compound  space group  method  result
PuTiO3Cl  C2/m  r²SCAN+U  ⟨q_Bader⟩(Pu) 2.14 e; ⟨q_Bader⟩(Ti) 2.38 e; ⟨q_Bader⟩(O) -1.26 e; ⟨q_Bader⟩(Cl) -0.75 e
TiVInC  P-6m2  DFT (r2SCAN)  ⟨q_Bader⟩(Ti) 1.46 e; ⟨q_Bader⟩(V) 1.20 e; ⟨q_Bader⟩(In) -0.68 e; ⟨q_Bader⟩(C) -1.98 e
CuHgZnF6  C2/c  r²SCAN+U  ⟨q_Bader⟩(Cu) 1.44 e; ⟨q_Bader⟩(Hg) 1.38 e; ⟨q_Bader⟩(Zn) 1.52 e; ⟨q_Bader⟩(F) -0.72 e
Hf3Zr3MnTe2  P-62m  DFT (r2SCAN)  ⟨q_Bader⟩(Hf) 0.77 e; ⟨q_Bader⟩(Zr) 1.00 e; ⟨q_Bader⟩(Mn) -1.88 e; ⟨q_Bader⟩(Te) -1.71 e
FePd15Sn4  P4/mmm  DFT (r2SCAN)  ⟨q_Bader⟩(Fe) 0.86 e; ⟨q_Bader⟩(Pd) -0.29 e; ⟨q_Bader⟩(Sn) 0.87 e
C16H22N10O10  P-1  r²SCAN+rVV10  ⟨q_Bader⟩(C) 0.28 e; ⟨q_Bader⟩(H) 0.11 e; ⟨q_Bader⟩(O) -0.53 e; ⟨q_Bader⟩(N) -0.15 e
monoclinic telluric acid (H6TeO6)  -  r²SCAN+rVV10  ⟨q_Bader⟩(H) 0.66 e; ⟨q_Bader⟩(Te) 3.52 e; ⟨q_Bader⟩(O) -1.24 e
Li4SrIn8  I4/mmm  DFT (r2SCAN)  ⟨q_Bader⟩(Li) 0.85 e; ⟨q_Bader⟩(Sr) 1.33 e; ⟨q_Bader⟩(In) -0.59 e
Sc7GaS5  Cmcm  DFT (r2SCAN)  ⟨q_Bader⟩(Sc) 1.49 e; ⟨q_Bader⟩(Ga) -2.16 e; ⟨q_Bader⟩(S) -1.65 e
Cu2AgZn6  C2/m  DFT (r2SCAN)  ⟨q_Bader⟩(Cu) -0.16 e; ⟨q_Bader⟩(Ag) -0.22 e; ⟨q_Bader⟩(Zn) 0.09 e
Y4Sn2Sb  I-42d  DFT (r2SCAN)  ⟨q_Bader⟩(Y) 1.54 e; ⟨q_Bader⟩(Sn) -2.11 e; ⟨q_Bader⟩(Sb) -1.95 e
Sr3AsP2  P-62m  r²SCAN+rVV10  ⟨q_Bader⟩(Sr) 1.41 e; ⟨q_Bader⟩(As) -1.39 e; ⟨q_Bader⟩(P) -1.42 e